Calculated properties

We ran rev-vdW-DF2 on Ga2In2P2SbAs (space group Cm) (remark: doubtful: it includes the strain energy of another functional's geometry) and found that its relative energy vs. the Pm ordering with 62% heteroatomic pairs is 18.35 meV per atom.

We ran HSE06 on In4NPAs2 (space group Pm) (ordered Pm structure with 46% unlike-atom pairs) (remark: doubtful: it includes the strain energy of another functional's geometry) and found that its relative energy vs. the Pm ordering with 62% heteroatomic pairs is 19.37 meV per atom.